| Compound | Case | Theory | Result |
|---|---|---|---|
| Al4N3Cl3 | sheet | DFT (LDA) | hole eff. mass (directional harmonic avg.) 2.215 m0 |
| SnS | two-dimensional structure, on the lattice of SnSe | HSE06@PBE | valence band maximum below the vacuum level 5.4 eV |